DFT results

Q: What does HSE give for the C_i defect in rhombohedral molybdenum(IV) sulfide (μ_i = μ_i(pure element) for every species) (remark: a lower state may be missing; not checked against measurements)?
A: The formation energy with Fermi level in mid gap is 4.09 eV, the most stable charge with Fermi level in mid gap is 0.00 e and the formation energy with Fermi level at valence band top (charge 0) is 4.09 eV.

Task: estimate the HSE result for the Mg_i defect in cubic scandium(III) oxide (Ia-3, cubic) (μ_i = μ_i(pure element) for every species) (remark: a lower state may be missing; not checked against measurements).
Answer: formation energy with Fermi level in mid gap -0.01 eV, most stable charge with Fermi level in mid gap 2 e, formation energy with Fermi level at valence band top (charge +2) -5.74 eV, formation energy with Fermi level at valence band top (charge +1) -0.89 eV and formation energy with Fermi level at valence band top (charge 0) 4.25 eV

Q: What does HSE give for the Be_Zr defect in tetragonal zirconium oxide (μ_i = μ_i(pure element) for every species) (remark: a hybrid suits this metal reservoir poorly; not checked against measurements)?
A: The formation energy with Fermi level in mid gap is 5.89 eV, the most stable charge with Fermi level in mid gap is -2 e and the formation energy with Fermi level at valence band top (charge -2) is 11.63 eV.

Task: estimate the rev-vdW-DF2 with HSE06 band edges result for Na on Al's site in InAl7N8 (Cm) (an ordered alloy, on the 2a site with 4 N neighbours at a mean 1.91 Å, with the pure elements as reservoirs) (remark: not converged with the cell's size; not checked against measurements).
Answer: formation energy with Fermi level in mid gap 5.58 eV and most stable charge with Fermi level in mid gap -2 e

Q: What does rev-vdW-DF2 with HSE06 band edges give for Gd on Si's site in ZrSiO4 (I41/amd) (with the pure elements as reservoirs) (remark: not converged with the cell's size; the guest's 4f shell is frozen; not checked against measurements)?
A: The formation energy with Fermi level in mid gap is 3.43 eV and the most stable charge with Fermi level in mid gap is -1 e.

Task: estimate the HSE result for the H_i defect in Al3YN4 (Cm, monoclinic) (ordered compound, μ_i set to the pure elements) (remark: a lower state may be missing; not checked against measurements).
Answer: formation energy with Fermi level in mid gap -0.67 eV, most stable charge with Fermi level in mid gap 1 e, formation energy with Fermi level at valence band top (charge +1) -2.54 eV and formation energy with Fermi level at valence band top (charge -1) 3.48 eV

Task: estimate the HSE result for the Mg_i defect in alpha-gallia (R-3c, rhombohedral) (μ_i = μ_i(pure element) for every species) (remark: a lower state may be missing; not checked against measurements).
Answer: formation energy with Fermi level in mid gap -2.08 eV, most stable charge with Fermi level in mid gap 2 e and formation energy with Fermi level at valence band top (charge +2) -6.72 eV

Task: estimate the rev-vdW-DF2 with HSE06 band edges result for a boron dopant on a zinc site in zinc-blende ZnTe (atoms exchanged with reservoirs of the pure elements) (remark: not checked against measurements).
Answer: formation energy with Fermi level in mid gap 2.79 eV and most stable charge with Fermi level in mid gap 1 e